Computed values

Compound	Space group	Case	measured	Functional	Remark	Result
Ir1 S8 Sn3	C2/m, monoclinic	600 K	-	r2SCAN+rVV10	metallic, and in good metals electrons carry most of the heat; the lattice part leaves out scattering by electrons, so may be too high	phonon thermal conductivity in the a direction inside one 100 nm grain 4.2 W/mK; single-grain lattice thermal conductivity κl (b axis, 100 nm grain) 4.2 W/mK; intragranular κ_lat along the c axis (grain size 100 nm) 2.6 W/mK
trigonal Te	P3121	-	Te (amorphous): formation enthalpy 2.7 kcal/mol (298 K)	r2SCAN+rVV10	-	formation enthalpy 0.00 eV per atom
Ba1 Mn2 P2	I4/mmm, tetragonal	-	-	r2SCAN meta-GGA	-	specific heat capacity at constant volume cV (T = 298 K) 0.372 J g⁻¹ K⁻¹
Mn1 O6 Pd3	Cmmm, orthorhombic	-	-	PBEsol+U	without LO-TO splitting	ω_max(Γ) 701 1/cm